Computed values

Within r2SCAN on HSE06 geometries, Ga on Al's site next to interstitial Cu in alpha-Al2O3 [R-3c] (charge 0, spin 1/2, about C3 symmetry, nucleus: Al with 6 O at 1.87 to 1.95 Å and 1 Cu at 2.28 Å, 4.37 Å from the atom with the most spin) (remark: this charge is never the stable one; the isotropic part lacks core polarization) is found to have a ²⁷Al isotropic hyperfine coupling constant of 5.92 MHz and an axial part b of the aluminum-27 hyperfine interaction (A∥ = A_iso + 2b) of 0.85 MHz.

Within hybrid DFT (HSE06), Cd on Al's site in wurtzite AlN [P63mc] (charge +1, spin 1, about C1 symmetry, nucleus: Al with 4 N at 1.88 to 1.89 Å, 3.81 Å from the atom with the most spin) (remark: rough, as it's sensitive to the k-mesh; the isotropic part lacks core polarization) is found to have a ²⁷Al isotropic hyperfine coupling constant of -9.65 MHz and an axial part b of the aluminum-27 hyperfine interaction (A∥ = A_iso + 2b) of 0.77 MHz.